- In2Si2O7 [C2/m], (110) surface, 15.7 Å film: DFT (PBEsol) calculated band-gap energy 2.15 eV
- orthorhombic MoPt₂ (010) surface [Immm], 9.8 Å slab: DFT (PBEsol) N(E) within ~0.2 eV of EF 0.864 states/eV per atom
- TaS₂, sheet: DFT (PBEsol) N(E) within ~0.4 eV of EF 0.427 states/eV per atom
- rhombohedral ordered Mg₀.₅Zn₀.₅GeO₃ [R3], neutral Mgᵢ center, relative to the pure elements, supercell of 40 atoms: SevenNet-0 (machine-learned potential) formation energy 1.73 eV
- 1T-NbSe₂ [P3̄m1], sheet, number of layers: 4: DFT (PBE) N(E) within ~0.2 eV of EF 0.559 states/eV per atom
- orthorhombic Ta₂NbC₃ [Immm]: RPBE (remark: doubtful: it includes the strain energy of another functional's geometry) formation energy per atom -0.67 eV/atom
- hexagonal TaWSe₄ [P6̄m2], Mo_W center, 1-in-4 replacement: DFT-LDA N(E) within ~0.4 eV of EF 0.366 states/eV per atom
- La3NbO7 [Cmcm]: DFT (PBEsol) formation energy per atom -3.41 eV/atom
- trigonal ordered Ti₀.₅Hf₀.₅Se₂ [P3̄m1]: rev-vdW-DF2 cell parameter a 3.635 Å, lattice parameter c 12.12 Å
- monoclinic ordered Mg₀.₂₅Zn₀.₇₅O (010) surface [Cm], 8.1 Å slab: PET-MAD-S 1.6 (machine-learned potential) surface energy γ 1.26 J m-2
- trigonal GeSi₅C₅Sn [P3m1], Ga_Si center (site 1 of 5), 1-in-15 replacement: GFN1-xTB (tight binding) N(E) within ~0.4 eV of EF 0.035 states/eV per atom
- trigonal Au₅CuSn₆ [P3̄m1], Zn_Au center (site 2 of 3), 20% Zn-doped: DFT (r2SCAN) N(E) within ~0.4 eV of EF 0.344 states/eV per atom
- trigonal ordered Al₀.₅In₀.₅I₃O₉ [P3]: DFT (PBE) V/N 16.1 Å3/atom
- tetragonal MoFeCuMg (110) surface [P4mm], 7.5 Å slab: PET-OMat-S (machine-learned potential) surface energy γ 1.45 J m-2
- trigonal TaNb₂C₃ (101̄0) surface [P3̄m1], 5.4 Å slab: DFT (PBEsol) mean NN distance 2.046 Å, distance between the top and bottom atomic planes of the slab 4.276 Å, min. internuclear distance 2.022 Å
- C54 TiSi₂ (010) surface [Fddd], 10.2 Å slab: DFT (PBEsol) N(E) within ~0.2 eV of EF 0.536 states/eV per atom
- CuPt-type In₀.₅Ga₀.₅P: DFT (PBEsol) calculated largest spacing between adjacent energy levels near the Fermi level 0.504 eV, calculated energy gap between occupied and unoccupied states 0.504 eV [measured: band gap 1.85 eV (CuPt-ordered, 298 K, ordered alloy, smallest gap observed)]
- Ga [Cmce], (010) surface, 11.7 Å film: DFT (r2SCAN) (remark: doubtful) N(E) within ~0.2 eV of EF 0.560 states/eV per atom
- monoclinic Ge₂Si₅ [Cm], neutral Ge_Si center (site 2 of 10), supercell of 42 atoms, under germanium-rich conditions: DFT (PBE) formation energy 0.06 eV
- β-LiAl (110) surface [Fd3̄m], 11.2 Å slab: DFT (PBEsol) N(E) within ~0.2 eV of EF 0.239 states/eV per atom
- rhombohedral ordered In₀.₅Ga₀.₅AlO₃ [R3]: RPBE+D3 (remark: doubtful) reciprocal of the direction-averaged inverse hole effective mass 1.723 m₀
- monoclinic ordered In₀.₇₅Ga₀.₂₅P₀.₂₅Sb₀.₂₅As₀.₅ [Pm]: PET-OMAD-S (machine-learned potential) V/N 27.5 Å3/atom
- tetragonal AuGaAl [I4̄m2], Li_Ga center, doped at 1 in 8, biaxially strained by +4.5% in the (001) plane: DFT (PBEsol) energy of substitution -0.15 eV
- rhombohedral CuAl₃ (112̄0) surface [R3̄m], 8.5 Å slab: DFT (PBEsol) N(E) within ~0.2 eV of EF 0.324 states/eV per atom
- La2Al2I [P63/mmc], S substituting for I, 12.5% S: DFT (r2SCAN) N(E) within ~0.4 eV of EF 0.414 states/eV per atom
- rhombohedral Mg₂Sn₂As₃ (112̄0) surface [R3m], 10.1 Å slab: DFT (r2SCAN) vacuum work function 4.24 eV
- monoclinic ZrSn₂PtSe₈ [P2/m]: PET-MAD-S 1.6+D3(BJ) (machine-learned potential) lowest optical-branch frequency at the BZ center (negative for an imaginary mode) -58.79 1/cm
- C15 ZrW₂, neutral v_Zr center, supercell of 24 atoms, under tungsten-rich conditions: MACE-MPA-0 (machine-learned potential) formation energy 4.83 eV
- cubic Cs₂GeCl₆ [Fm3̄m]: PW91 calculated band-gap energy 2.20 eV
- SrZrO2 [R3m]: DFT (PBEsol) (remark: doubtful: the gap is so narrow that the bands may be inverted) reciprocal of the direction-averaged inverse hole effective mass 1.325 m₀
- NbC, (001) film, ~9 Å thick, outermost Nb replaced by Hf: DFT (PBE) N(E) within ~0.2 eV of EF 0.269 states/eV per atom
- HfO2 [C2/m], (100) surface, 12.6 Å film: DFT (r2SCAN) surface energy γ 1.88 J m-2